Simulation summary

orthorhombic gallium aluminum nitride Ga5AlN6 [Pmm2] was studied in r²SCAN, where its bulk modulus B equals 199 GPa.
Within MACE-MPA-0 (machine-learned potential), monoclinic intermetallic TaW2Ti4Cr2 [C2/m] is found to have a bulk modulus B of 164 GPa.
Within GGA-PBEsol, orthorhombic intermetallic Ti3Nb3Ir2 [Pmm2] is found to have a bulk modulus B of 213 GPa.
Within rigid-ion Morse (force field), Sn3SiO8 [C222] is found to have a bulk modulus B of 185 GPa.
cubic palladium selenide Pd3Se4 [Fd-3m] was studied in PET-OMat-S (machine-learned potential), where its bulk modulus B equals 84 GPa.
rhombohedral C3 I3 N3 [R-3c] was studied in HSE06+D3(BJ), where its bulk modulus B equals 13 GPa.
triclinic zirconium vanadium molybdenum nitride ZrVMo2N4 [P-1] was studied in PET-OMAD-S (machine-learned potential), where its bulk modulus B equals 298 GPa.
Within r²SCAN, tetragonal Be1 N4 Sc2 Si1 [I-42m] is found to have a bulk modulus B of 167 GPa.
monoclinic gold sulfide AuS [P2_1/c] was studied in GGA-PBEsol, where its bulk modulus B equals 51 GPa.
monoclinic lithium cobalt iron oxide LiCoFeO3 [C2] was studied in PET-OMat-S (machine-learned potential), where its bulk modulus B equals 150 GPa.
Within GGA-PBEsol, orthorhombic intermetallic Pt5Ga3 [Pbam] is found to have a bulk modulus B of 214 GPa.
Within MACE-MPA-0 (machine-learned potential), monoclinic intermetallic Ta5Mn2 [C2/m] is found to have a bulk modulus B of 248 GPa.
monoclinic rubidium potassium lithium arsenide RbKLiAs [P2_1/m] was studied in PET-OMat-S (machine-learned potential), where its bulk modulus B equals 15 GPa.
Within r²SCAN, rhombohedral Al4 As4 S1 Zn1 [R3m] is found to have a bulk modulus B of 75 GPa.
Within rigid-ion Morse (force field), rhombohedral magnesium aluminum tin oxide MgAl2SnO6 [R3] is found to have a bulk modulus B of 198 GPa.
tetragonal intermetallic Fe14MnCo [I4/mmm] was studied in MACE-MPA-0 (machine-learned potential), where its bulk modulus B equals 183 GPa.